Calculated properties

ordered Sn0.375Si0.125Ge0.5 (space group Cm, no. 8), +0.5% (001) biaxial strain | PBEsol | cell volume per atom: 26.8 Å^3/atom
ordered Mn3Ge0.5Si0.5 (space group P4/mmm, no. 123), lattice fixed to that of Ru6GeSi | LDA | D(E) averaged from about 0.2 eV below to about 0.2 eV above EF: 1.420 states/eV per atom | spin polarisation of the electronic states near the Fermi level: -8.31 % | maximum local spin moment: 2.614 μ_B
Pb5Sn2S5Se2 (space group R3m, no. 160), +1.5% (10-10) biaxial strain | PBE (remark: doubtful: the gap is so narrow that the bands may be crossed or inverted) | theoretical energy gap: 0.05 eV
ordered Ta0.5Nb0.5MoS4 (space group Imm2, no. 44), +2% (010) biaxial strain | rev-vdW-DF2 | theoretical energy gap: 0.00 eV
ZrTi3Si2Ge2 (space group Pm), at 4 GPa | r2SCAN | a: 5.101 Å | cell length b: 3.651 Å | lattice constant c: 7.196 Å | mass density: 5.768 g/cm³ | avg. NN distance rNN: 2.527 Å | smallest first-neighbour distance of silicon: 2.383 Å
SnS2 (tin disulfide) (space group I4/m, no. 87) | PBEsol | formation energy from the elements: -0.34 eV per atom [experiment: SnS2 (berndtite, P-3m1): formation enthalpy = -40 kcal/mol, or -0.578 eV/atom]
CdI2-type magnesium iodide, +2.4% (0001) biaxial strain | PBE+D3(BJ) | frequency of the lowest Γ-point optical mode (negative values denote imaginary frequencies): 65.47 cm-1
ordered GaTe0.5Se0.5 (space group P3m1, no. 156), -0.8% (0001) biaxial strain | PET-OMat-S+D3(BJ) (machine-learned potential) | strain-induced change in total energy: 1.034 meV/atom | ⟨σ∥⟩ (tension positive): -0.780 GPa
Mg3Zn4S3Se4 (space group Imm2), -4.5% biaxial strain in the (001) plane, other dimensions held | PBEsol | electron effective mass: 0.17 m₀
ordered Ta0.5Nb0.5WS4 (space group Pmm2, no. 25), +4.5% (010) biaxial strain | LDA (remark: doubtful) | D(E) averaged from about 0.4 eV below to about 0.4 eV above EF: 0.394 states/eV per atom
B2 NiAl (space group Pm-3m), +1.6% biaxial strain in the (111) plane, other dimensions held | PBE (remark: without LO-TO splitting) | maximum zone-center phonon frequency (no LO-TO splitting): 292 cm-1
In3P2As (space group P3m1, no. 156) | LDA | elastic stiffness constant C44: 27.84 GPa | polycrystalline Poisson's ratio ν (Hill average): 0.294 | hardness (Vickers, empirical estimate): 4.775 GPa | longitudinal wave velocity of the polycrystalline aggregate: 4.578 km/s | vt (polycrystal): 2.474 km/s | ΘD (elastic): 278.3 K